First-principles data

Q: What does transition-state theory on rev-vdW-DF2//r2SCAN+rVV10 give for the reaction Hf(NEtMe)4 → HfC12H32N4(H)* (in which the surface's O-H bond parts, with what it took from the surface in brackets; Hf(NEtMe)4 = tetrakis(ethylmethylamido)hafnium) at a full inhibitor layer of acetylacetone (enol) (bound by Hacac + OH* → C5H7O2* + H2O; 3.3 per nm²) on amorphous HfO2 with 6.7 OH/nm² (1.19 nm² periodic slab, gas held at 10 Pa) (remark: not checked against measurements; a product has no bond to the surface, and might desorb; crowded by its periodic images; one patch of a glass that a learned potential made; the product can fall back, so it assumes a further step that takes 1 s; with estimated vibrations)?
A: The log₁₀ of the net reaction rate per surface site (s⁻¹) at 150 °C, side reactions ignored is -28.6, the log₁₀ of the net reaction rate per surface site (s⁻¹) at 250 °C, side reactions ignored is -26.6 and the log₁₀ of the net reaction rate per surface site (s⁻¹) at 350 °C, side reactions ignored is -25.3.